Calculated properties

Within DFT-PBEsol, In substituting for Si in Rh3Si (I4/mcm) (1 in 8) is found to have a substitution energy E_sub of 2.4 eV.

Within DFT-PBEsol, an iridium-on-rhodium substitution (Ir_Rh) in orthorhombic Fe₄RhNi₃ (Pmma, no. 51) (1 in 4) is found to have a substitution energy E_sub of -0.1 eV.

Within PET-OMat-S (machine-learned potential), a calcium-on-hafnium substitution (Ca_Hf) (13-fold site) in tetragonal Hf₅Te₄ (I4/m, no. 87) (1 in 15) is found to have a substitution energy E_sub of 0.1 eV.

Within DFT-HSE06, a gold-on-palladium substitution (Au_Pd) (next to 4 La and 8 Pd) in tetragonal LaPd₆Bi (P4/mmm, no. 123) (1 in 24) is found to have a substitution energy E_sub of 0.4 eV.

As substituting for Ge in Hf3Zr2Ge3 (P63/mcm) (1 in 12) was studied in DFT-PBEsol, where its substitution energy E_sub equals -0.4 eV.

An aluminum-on-titanium substitution (Al_Ti) (3-fold site) in rhombohedral Ti₈C₅ (R-3m, no. 166) (1 in 16) was studied in PET-OMat-S (machine-learned potential), where its substitution energy E_sub equals 0.8 eV.

Pb substituting for Si in CaIrAl4Si2 (P4/mmm) (1 in 8) was studied in DFT (LDA), where its substitution energy E_sub equals 1.2 eV.

Within optB86b-vdW, a gallium-on-cadmium substitution (Ga_Cd) (site 4 of 4) in monoclinic Cd₄HgSeTe₄ (Cm, no. 8) (1 in 12) (remark: doubtful: it includes the strain energy of another functional's geometry) is found to have a substitution energy E_sub of 0.6 eV.

Within DFT-PBEsol, a lutetium-on-yttrium substitution (Lu_Y) in tetragonal Y₄ScSe₄ (I4/m, no. 87) (1 in 16) is found to have a substitution energy E_sub of 0.4 eV.

Within r²SCAN-L, a gallium-on-silicon substitution (Ga_Si) in chalcopyrite cadmium silicon phosphide (1 in 8) is found to have a substitution energy E_sub of 0.6 eV.

Within DFT-HSE06, S substituting for O (site 1 of 3) in MgO (Ibam) (1 in 24) (remark: doubtful: it includes the strain energy of another functional's geometry) is found to have a substitution energy E_sub of 4.6 eV.

Within DFT-HSE06, a titanium-on-indium substitution (Ti_In) in indium vanadate-V (1 in 4) is found to have a substitution energy E_sub of -4.7 eV.

Ni substituting for Mn in MnB (I41/amd) (1 in 16) was studied in DFT-r2SCAN, where its substitution energy E_sub equals 0.7 eV.

Within DFT-PBEsol, an indium-on-chromium substitution (In_Cr) in tetragonal NbCrN (P4/nmm, no. 129) (1 in 8) is found to have a substitution energy E_sub of 2.6 eV.

Within rev-vdW-DF2, a strontium-on-calcium substitution (Sr_Ca) in tetragonal CaNiAsN (P4/nmm, no. 129) (1 in 8) (remark: doubtful: it includes the strain energy of another functional's geometry) is found to have a substitution energy E_sub of 0.2 eV.

Within MACE-MPA-0 (machine-learned potential), a platinum-on-nickel substitution (Pt_Ni) in monoclinic CaNi₄Ga₈ (C2/m, no. 12) (1 in 8) is found to have a substitution energy E_sub of -0.5 eV.

A bromine-on-selenium substitution (Br_Se) (next to 1 Mo and 2 W) in orthorhombic W₂TiMoSe₈ (Pmm2, no. 25) (1 in 16) was studied in DFT-HSE06 (remark: doubtful: it includes the strain energy of another functional's geometry), where its substitution energy E_sub equals 1.1 eV.

Ni substituting for Ru (8-fold site) in NbRu2RhAl2 (P4mm) (1 in 8) was studied in DFT-HSE06, where its substitution energy E_sub equals 0.6 eV.

A chromium-on-bismuth substitution (Cr_Bi) in hexagonal Bi₂Si₃O₉ (P6₃/m, no. 176) (1 in 4) was studied in DFT-HSE06 (remark: doubtful: it includes the strain energy of another functional's geometry), where its substitution energy E_sub equals -0.7 eV.

A silver-on-zinc substitution (Ag_Zn) (site 6 of 6) in monoclinic CdZn₃S₂Te₂ (Cm, no. 8) (1 in 12) was studied in PBEsol+D3 (remark: doubtful: it includes the strain energy of another functional's geometry), where its substitution energy E_sub equals 0.8 eV.

A niobium-on-calcium substitution (Nb_Ca) in orthorhombic CaCu₂O₃ (Pmmn, no. 59) (1 in 8) was studied in DFT-HSE06, where its substitution energy E_sub equals -1.9 eV.

A scandium-on-aluminum substitution (Sc_Al) (site 2 of 2) in tetragonal Zn₃Al₂Sn₃N₈ (P-4, no. 81) (1 in 4) was studied in DFT-HSE06 (remark: doubtful: it includes the strain energy of another functional's geometry), where its substitution energy E_sub equals -0.5 eV.

Within r²SCAN+SOC, Cd substituting for W in hP12-WB2 (P63/mmc) (1 in 16) (remark: doubtful: it includes the strain energy of another functional's geometry) is found to have a substitution energy E_sub of 4.1 eV.

Within r²SCAN+rVV10, a lead-on-tin substitution (Pb_Sn) in cubic Fe₂CoSn (F-43m, no. 216) (1 in 8) is found to have a substitution energy E_sub of 1.3 eV.